First-principles data

Pb2TiSnO6 (#25), +0.5% equibiaxial strain in (001)
functional: GGA-PBE
a-axis length: 4.054 Å
b-axis length: 8.043 Å
c-axis lattice parameter: 4.239 Å
ρ: 8.134 g/cc
average nearest-neighbor distance: 2.068 Å
shortest bond length from Sn to its first coordination sphere: 2.031 Å

Li2InSn (#225), under an applied pressure of 6 GPa
functional: GGA-PBEsol
a-axis length: 6.471 Å
ρ: 6.066 g/cc
average nearest-neighbor distance: 2.802 Å
shortest bond length from Li to its first coordination sphere: 2.802 Å
longest Li–neighbour distance in the first coordination sphere: 2.802 Å
volume change: -11.07 %